DFT results

Q: What does PBE0 give for Ag3P11 (Cm, #8) (-3% (001) biaxial strain)?
A: The calculated energy band gap is 2.07 eV.

Task: estimate the vdW-DF-cx result for MgCd5Se6 (P-62m) (on the lattice of Ca5MgSe6).
Answer: calculated energy band gap 0.00 eV